Calculations on W5V3 (Cmmm) with LDA yield a theoretical bandgap energy of 0.00 eV.
Calculations on SrVF6 (R-3m, #166) (spins ferromagnetic) with r2SCAN yield a net magnetization of 0.12 μB per atom.